{"compound": "tetragonal silver cadmium gallium selenide (AgCd2GaSe4)", "space_group": "I-42m", "method": "DFT-PBEsol", "formation enthalpy [eV/atom]": -0.5}
{"compound": "tetragonal intermetallic SrAg5Ga", "space_group": "I-4m2", "method": "DFT-r2SCAN", "formation enthalpy [eV/atom]": -0.2}
{"compound": "orthorhombic molybdenum palladium silicide (Mo2PdSi3)", "space_group": "Amm2", "method": "SevenNet-l3i5 (machine-learned potential)", "formation enthalpy [eV/atom]": -0.3}
{"compound": "cubic zinc vanadium oxide (Zn2VO4)", "space_group": "Fd-3m", "method": "DFT-PBEsol", "formation enthalpy [eV/atom]": -1.8}
{"compound": "tetragonal intermetallic MgSc2Ni", "space_group": "P4/mmm", "method": "DFT-PBEsol", "formation enthalpy [eV/atom]": -0.3}
{"compound": "triclinic LaSeO3F", "space_group": "P-1", "method": "SevenNet-l3i5+D3(BJ) (machine-learned potential)", "formation enthalpy [eV/atom]": -2.4}
{"compound": "La2Si", "space_group": "Cmcm", "method": "DFT-PBEsol", "formation enthalpy [eV/atom]": -0.5}
{"compound": "Ag2ZnSnS3Te", "space_group": "Cm", "method": "r2SCAN+rVV10", "remark": "doubtful: it includes the strain energy of another functional's geometry", "formation enthalpy [eV/atom]": -0.4}